Compound & Space group & Case & Functional & Remark & Result \\
\hline
tungsten vacancy on the (310) face of body-centered cubic tungsten & - & ideal cut & RPBE + transition-state theory with r²SCAN vibrations & the same calculation in r2SCAN missed its lab check on pure metals' adatoms & log10 D of the defect itself, not weighted by its concentration, in cm²/s at 300 °C across [001] -23.0; log10 δD_s (cm³/s) at 100 °C, ⊥ [001] -46.3; log10 δD_s (cm³/s) at 300 °C, ⊥ [001] -33.2; log10 δD_s (cm³/s) at 400 °C, ⊥ [001] -29.5 \\
ZrSi2 & Cmcm & Zr-Si divacancy & RPBE + transition-state theory with r²SCAN vibrations & the same calculation in r2SCAN missed its lab check on diffusion in compounds; a lower path may exist & log10(D_defect,c / cm² s⁻¹) at 300 °C -19.5 \\
Si_ad on Ca-terminated CaSi(010) (CrB prototype) & - & ideal cut, lowest-energy termination & r²SCAN + transition-state theory with r²SCAN vibrations & this method missed its lab check on pure metals' adatoms; uses lower magnetic states in which it wasn't relaxed & log10 D of the defect itself, not weighted by its concentration, in cm²/s at 300 °C across [001] -16.7; log10 of the surface mass-transport diffusivity δD (cm³/s) at 100 °C across [001], stoichiometric crystal -38.1; log10 of the surface mass-transport diffusivity δD (cm³/s) at 300 °C across [001], stoichiometric crystal -27.9; log10 of the surface mass-transport diffusivity δD (cm³/s) at 400 °C across [001], stoichiometric crystal -25.1 \\
Os2Al3 & I4/mmm & Os self-interstitial & r²SCAN + transition-state theory with r²SCAN vibrations & this method missed its lab check on diffusion in compounds; its lowest form is Os on Al's site plus Al interstitial; a lower path may exist; uses lower magnetic states in which it wasn't relaxed & log10 of the defect diffusivity in the basal plane in cm²/s at 300 °C -7.5 \\
V_Si on Si-terminated C40-TaSi2(10-10) & - & top atoms shifted to the lowest form found in the cut's own cell & RPBE + transition-state theory with r²SCAN vibrations & the same calculation in r2SCAN missed its lab check on pure metals' adatoms; a lower form of the defect may exist; this form of the face wouldn't be stable in equilibrium & log10 D of the defect itself, not weighted by its concentration, in cm²/s at 300 °C across [010] -18.1; log10 of the surface mass-transport diffusivity δD (cm³/s) at 100 °C across [010], stoichiometric crystal -39.3; log10 of the surface mass-transport diffusivity δD (cm³/s) at 300 °C across [010], stoichiometric crystal -28.6; log10 of the surface mass-transport diffusivity δD (cm³/s) at 400 °C across [010], stoichiometric crystal -25.6 \\
Cu vacancy on Al-terminated D513 Cu2Al3(0001) & - & top atoms shifted to the lowest form found in the cut's own cell & r²SCAN + transition-state theory with r²SCAN vibrations & this method missed its lab check on pure metals' adatoms; its lowest form is Al vacancy plus Al on Cu's site; a lower path may exist; this form of the face wouldn't be stable in equilibrium; an unusually large prefactor, for which the harmonic approximation is untested & log10 of the defect diffusion coefficient in cm²/s at 300 °C -14.1; base-10 logarithm of the surface mass-transport coefficient δD in cm³ s⁻¹ at 100 °C, stoichiometric material -37.6; base-10 logarithm of the surface mass-transport coefficient δD in cm³ s⁻¹ at 300 °C, stoichiometric material -27.1; base-10 logarithm of the surface mass-transport coefficient δD in cm³ s⁻¹ at 400 °C, stoichiometric material -24.2 \\
the Si vacancy on Y-terminated CrB-type YSi(010) & - & ideal cut, lowest-energy termination & PBEsol + transition-state theory with r²SCAN vibrations & the same calculation in r2SCAN missed its lab check on pure metals' adatoms; uses lower magnetic states in which it wasn't relaxed; this ideal face wouldn't be stable in equilibrium & log10 D of the defect itself, not weighted by its concentration, in cm²/s at 300 °C across [001] -31.6; log10 of the surface mass-transport diffusivity δD (cm³/s) at 100 °C across [001], stoichiometric crystal -80.5; log10 of the surface mass-transport diffusivity δD (cm³/s) at 300 °C across [001], stoichiometric crystal -55.3; log10 of the surface mass-transport diffusivity δD (cm³/s) at 400 °C across [001], stoichiometric crystal -48.2 \\
Mo adatom on Mo/Si-terminated A15 Mo3Si(100) & - & ideal cut, lowest-energy termination & PBEsol + transition-state theory with r²SCAN vibrations & the same calculation in r2SCAN missed its lab check on pure metals' adatoms & log10 of the defect diffusion coefficient in cm²/s at 300 °C along the faster of two orthogonal surface directions -18.8; log₁₀[δs Ds/(cm³ s⁻¹)] for surface mass transport at T = 100 °C along the faster of two perpendicular surface axes, stoichiometric bulk composition -53.0; log₁₀[δs Ds/(cm³ s⁻¹)] for surface mass transport at T = 300 °C along the faster of two perpendicular surface axes, stoichiometric bulk composition -37.9; log₁₀[δs Ds/(cm³ s⁻¹)] for surface mass transport at T = 400 °C along the faster of two perpendicular surface axes, stoichiometric bulk composition -33.7 \\
Ru2Al3 & I4/mmm & Ru self-interstitial & r²SCAN + transition-state theory with r²SCAN vibrations & this method missed its lab check on diffusion in compounds; a lower path may exist; uses lower magnetic states in which it wasn't relaxed & log10(D_defect,c / cm² s⁻¹) at 300 °C -5.3 \\
Rh_ad on Al-terminated RhAl(210) (CsCl prototype) & - & ideal cut, lowest-energy termination & RPBE + transition-state theory with r²SCAN vibrations & the same calculation in r2SCAN missed its lab check on pure metals' adatoms; uses lower magnetic states in which it wasn't relaxed & log10 of the single-defect diffusivity in the [001] direction in cm² s⁻¹ at 300 °C -14.5; log10 of the surface diffusion coefficient for mass transport times layer thickness, δD_s in cm³/s, at 100 °C along [001] for the stoichiometric crystal -34.1; log10 of the surface diffusion coefficient for mass transport times layer thickness, δD_s in cm³/s, at 300 °C along [001] for the stoichiometric crystal -25.4; log10 of the surface diffusion coefficient for mass transport times layer thickness, δD_s in cm³/s, at 400 °C along [001] for the stoichiometric crystal -22.9 \\
Al adatom on the Al/Sc-terminated L1_2 Al3Sc(211) surface & - & ideal cut, lowest-energy termination & r²SCAN + transition-state theory with r²SCAN vibrations & this method missed its lab check on pure metals' adatoms; uses lower magnetic states in which it wasn't relaxed & log10 of the single-defect diffusivity in the [01-1] direction in cm² s⁻¹ at 300 °C -7.5; log10 of the surface diffusion coefficient for mass transport times layer thickness, δD_s in cm³/s, at 100 °C along [01-1] for the stoichiometric crystal -22.1; log10 of the surface diffusion coefficient for mass transport times layer thickness, δD_s in cm³/s, at 300 °C along [01-1] for the stoichiometric crystal -17.5; log10 of the surface diffusion coefficient for mass transport times layer thickness, δD_s in cm³/s, at 400 °C along [01-1] for the stoichiometric crystal -16.2 \\
PdSi & Pnma & Pd on Si's site paired with one Si vacancy & PBEsol + transition-state theory with r²SCAN vibrations & the same calculation in r2SCAN missed its lab check on diffusion in compounds; a lower path may exist & log10 Dd ∥ a (defect diffusivity in cm²/s, T = 300 °C) -12.9 \\
Al3Zr & I4/mmm & Zr on Al's site paired with one Al vacancy, D023 structure & RPBE + transition-state theory with r²SCAN vibrations & the same calculation in r2SCAN missed its lab check on diffusion in compounds; may not be converged with the cell's size & log10(D_defect,c / cm² s⁻¹) at 300 °C -20.2 \\
Al adatom on Al/Nb-terminated D022 Al3Nb(112) & - & ideal cut & r²SCAN + transition-state theory with r²SCAN vibrations & this method missed its lab check on pure metals' adatoms; uses lower magnetic states in which it wasn't relaxed & log10 D of the defect itself, not weighted by its concentration, in cm²/s at 300 °C across [11-1] -5.6; log10 of the surface mass-transport diffusivity δD (cm³/s) at 100 °C across [11-1], stoichiometric crystal -25.6; log10 of the surface mass-transport diffusivity δD (cm³/s) at 300 °C across [11-1], stoichiometric crystal -20.1; log10 of the surface mass-transport diffusivity δD (cm³/s) at 400 °C across [11-1], stoichiometric crystal -18.5 \\
Rh_ad on Si-terminated RhSi(001) (MnP prototype) & - & ideal cut, lowest-energy termination & RPBE + transition-state theory with r²SCAN vibrations & the same calculation in r2SCAN missed its lab check on pure metals' adatoms; its lowest form is Si vacancy plus Si adatom plus Rh adatom; a lower path may exist; may depend on the cell's size; this ideal face wouldn't be stable in equilibrium & log10 D of the defect itself, not weighted by its concentration, in cm²/s at 300 °C across [010] -15.7; log10 of the surface mass-transport diffusivity δD (cm³/s) at 100 °C across [010], stoichiometric crystal -35.0; log10 of the surface mass-transport diffusivity δD (cm³/s) at 300 °C across [010], stoichiometric crystal -26.4; log10 of the surface mass-transport diffusivity δD (cm³/s) at 400 °C across [010], stoichiometric crystal -24.0 \\
Si vacancy on the Lu-terminated (010) surface of CrB-type LuSi & - & ideal cut, lowest-energy termination & r²SCAN + transition-state theory with r²SCAN vibrations & this method missed its lab check on pure metals' adatoms; uses lower magnetic states in which it wasn't relaxed; this ideal face wouldn't be stable in equilibrium & log10 of the single-defect diffusivity in the [001] direction in cm² s⁻¹ at 300 °C -24.0; log10 of the surface diffusion coefficient for mass transport times layer thickness, δD_s in cm³/s, at 100 °C along [001] for the stoichiometric crystal -65.0; log10 of the surface diffusion coefficient for mass transport times layer thickness, δD_s in cm³/s, at 300 °C along [001] for the stoichiometric crystal -44.9; log10 of the surface diffusion coefficient for mass transport times layer thickness, δD_s in cm³/s, at 400 °C along [001] for the stoichiometric crystal -39.3 \\
pentatungsten trisilicide & I4/mcm & Si self-interstitial & RPBE + transition-state theory with r²SCAN vibrations & the same calculation in r2SCAN missed its lab check on diffusion in compounds & log10 of the defect diffusivity in the basal plane in cm²/s at 300 °C -11.7 \\
platinum dialuminide & Fm-3m & substitutional Al on the Pt sublattice paired with a single Pt vacancy & r²SCAN + transition-state theory with r²SCAN vibrations & this method missed its lab check on diffusion in compounds; a lower path may exist & log10 of the defect diffusion coefficient in cm²/s at 300 °C -22.9 \\
titanium trialuminide & I4/mmm & missing Al atom, D022 structure & RPBE + transition-state theory with r²SCAN vibrations & the same calculation in r2SCAN missed its lab check on diffusion in compounds & log10 of the defect diffusivity in the basal plane in cm²/s at 300 °C -8.7 \\
Ti surface vacancy on FeB-structured TiSi(010) with mixed Si–Ti termination & - & ideal cut & PBEsol + transition-state theory with r²SCAN vibrations & the same calculation in r2SCAN missed its lab check on pure metals' adatoms; this ideal face wouldn't be stable in equilibrium & log10 D of the defect itself, not weighted by its concentration, in cm²/s at 300 °C across [001] -16.2; log10 of the surface mass-transport diffusivity δD (cm³/s) at 100 °C across [001], stoichiometric crystal -39.5; log10 of the surface mass-transport diffusivity δD (cm³/s) at 300 °C across [001], stoichiometric crystal -28.7; log10 of the surface mass-transport diffusivity δD (cm³/s) at 400 °C across [001], stoichiometric crystal -25.7 \\
Ni5Al3 & Cmmm & interstitial Al, with the a axis shorter than b & RPBE + transition-state theory with r²SCAN vibrations & the same calculation in r2SCAN missed its lab check on diffusion in compounds; its lowest form is Al on Ni's site plus Ni interstitial; a lower path may exist & log10(D_defect,c / cm² s⁻¹) at 300 °C -13.3 \\
AuAl2 & Fm-3m & Au-Al divacancy & PBEsol + transition-state theory with r²SCAN vibrations & the same calculation in r2SCAN missed its lab check on diffusion in compounds; a lower path may exist & log10 of the defect diffusion coefficient in cm²/s at 300 °C -10.2 \\
titanium disilicide & Fddd & Ti self-interstitial, with a the shortest axis and c the longest & RPBE + transition-state theory with r²SCAN vibrations & the same calculation in r2SCAN missed its lab check on diffusion in compounds & log10(D_defect,c / cm² s⁻¹) at 300 °C -9.2 \\
Cu adatom on the (210) surface of fcc Cu & - & ideal cut & PBEsol + transition-state theory with r²SCAN vibrations & the same calculation in r2SCAN missed its lab check; this ideal face wouldn't be stable in equilibrium & log10 D of the defect itself, not weighted by its concentration, in cm²/s at 300 °C across [001] -9.1 \\